First-principles data

We ran r²SCAN+rVV10 on CsMgInAs2 (space group C2/m) and found that its mean Bader basin volume (Cs) is 41.2 Å³, its mean Bader basin volume (Mg) is 6.8 Å³, its mean Bader basin volume (In) is 24.5 Å³ and its mean Bader basin volume (As) is 41.8 Å³.
When NiAu2F8 (space group C2) is calculated with r²SCAN+U+rVV10, the mean spins with what they induce (Ni) is 2 μB.
We ran r²SCAN+U+rVV10 on C4H6MnO5 (space group Pna2_1) and found that its energy above hull is 92 meV/atom and its density is 2.00 g/cm³.
When WMo3 (space group Cmcm) is calculated with r2SCAN meta-GGA, the mean interband ε2 from 800 to 2500 nm is 23.
We ran r2SCAN meta-GGA on SrZnBe2F8 (space group C2/m) and found that its mean Bader charge (Sr) is 1.77 e, its mean Bader charge (Zn) is 1.55 e, its mean Bader charge (Be) is 1.78 e and its mean Bader charge (F) is -0.86 e.
We ran r2SCAN meta-GGA on PdAuBi2 (space group P-3m1) and found that its resistivity times mean free path along worst axis is 17.0 ×10⁻¹⁶ Ω m².
When BaAgP (space group I4_1md) is calculated with r²SCAN+rVV10, the hole mass (in the ab plane) is 1.5 m_e and the hole mass (along c) is 0.19 m_e.
When Sc2Ru5GeB2 (space group P4/mbm) is calculated with r2SCAN meta-GGA, the absorption of a small sphere in water (400 to 700 nm) is 11 μm²/μm³ and the absorption of a small sphere in water (700 to 1350 nm) is 7.7 μm²/μm³.
When recoil-free γ-ray resonance absorption by ruthenium-99 in RuV2Te6 (space group C2/c) is calculated with r²SCAN+rVV10, the isomer shift against Ru metal (Ru) is -0.62 mm/s, the quadrupole coupling (Ru) is 0.43 mm/s, the field gradient Vzz (Ru) is 5.52 ×10²¹ V/m² and the field gradient's asymmetry (Ru) is 0.83.
When Sr2Au4Ge3Sb (space group P-4m2) is calculated with r2SCAN meta-GGA, the quadrupole coupling size (Sb) is 139 MHz and the highest NQR line (Sb) is 41.6 MHz.
When Mn3O2(BO3) (space group Pbam) is calculated with r²SCAN+U, the electron mass (along c) is 0.69 m_e, the electron mass (along a) is 5.9 m_e and the electron mass (along b) is 14 m_e.
When Sc3CoAu (space group Fmmm) is calculated with r2SCAN meta-GGA, the resistivity times mean free path along worst axis is 35.1 ×10⁻¹⁶ Ω m².
When Li3Co3(PO4)4 (space group P1) is calculated with r²SCAN+U, the energy above hull is 43 meV/atom and the density is 3.26 g/cm³.
When Co2InGa (space group P4/mmm) is calculated with r²SCAN+SOC, the magnetic anisotropy constant is 0.57 MJ/m³ and the magnetic anisotropy energy is 0.096 meV per magnetic atom.
When RhTi2Se4 (space group C2/m) is calculated with r2SCAN meta-GGA, the bulk modulus is 91 GPa.
We ran r2SCAN meta-GGA on Sc6PdBi2 (space group P-62m) and found that its nearest neighbours (Sc–Pd) is 2.73 Å and its nearest neighbours (Sc–Bi) is 3.06 Å.
We ran HSE06 hybrid DFT on Li2W(PO4)2 (space group P2_1/c) and found that its calculated band gap is 1.97 eV.
We ran r2SCAN meta-GGA on Ir8Pd (space group I4/mmm) and found that its colour CIELAB (L*) is 90, its colour CIELAB (a*) is 1, its colour CIELAB (b*) is 1 and its colour CIELAB (C*) is 1.
When CaNbAl11 (space group C2/m) is calculated with r2SCAN meta-GGA, the states at the Fermi level is 0.31 per eV per atom.
We ran r²SCAN+rVV10 on AgCuSn2Te4 (space group Fmm2) and found that its mean interband ε2 from 800 to 2500 nm is 8.1.
When K2LiMnBr5 (space group Cmc2_1) is calculated with r²SCAN+U+rVV10, the electron mass (along a) is 2.3 m_e, the electron mass (along b) is 18 m_e and the electron mass (along c) is 35 m_e.
We ran r²SCAN+U shifted to the HSE06 gap on ZnNi2O4 (space group I4_1/amd) and found that its refractive index at 589 nm (across c) is 3.22 and its refractive index at 589 nm (along c) is 3.93.
When C17H14O4 (space group P-1) is calculated with r²SCAN+rVV10 shifted to the HSE06 gap, the refractive index at long wavelengths is 1.96, the electronic permittivity is 3.83, the refractive index at 589 nm is 2.16, the birefringence at long wavelengths is 0.752, the birefringence at 589 nm is 1.122 and the onset of direct absorption at 1 per μm is 2.67 eV.
We ran r²SCAN+rVV10 shifted to the HSE06 gap on Sn3S2Br2 (space group C2/m) and found that its calculated onset above band gap is 0.47 eV, its onset of direct absorption at 10 per μm is 2.47 eV, its direct absorption at 589 nm is 2.9 per μm and its efficiency of an ideal solar cell 0.5 μm thick by direct absorption is 18.4 %.